ordered Ga0.25Al0.75Te in P3m1, no. 156
functional: r²SCAN+rVV10
net moment: 0.0 μB/atom

Cu11As in P-3m1, no. 164
functional: r2SCAN
shear modulus: 41 GPa
Young's modulus: 113 GPa

Ti13Se12S14 in P-3m1, no. 164
functional: r²SCAN+rVV10
volume: 20 Å³/atom

ordered AlGe0.5Si0.5Te in P-3m1, no. 164
functional: r²SCAN+D4
net moment: 0.0 μB/atom

Co3CuGa4 in R3, (10-11) surface
functional: RPBE
adsorption energy of H by RPBE: -0.20 eV

Ti3SiC2 in P63/mmc, (0001) surface
functional: r2SCAN
surface energy: 2.7 J/m2

PbScAlS4 in C2/m
functional: r2SCAN
energy of formation: -1.4 eV/atom

Ta3Pt2 in I4/mmm, no. 139
functional: r2SCAN
bulk modulus: 235 GPa